First-principles data

Formula, Symmetry, Theory, Computed least direct gap [eV]
BaPa2O6, "P-3m1, trigonal", HSE06, 5.02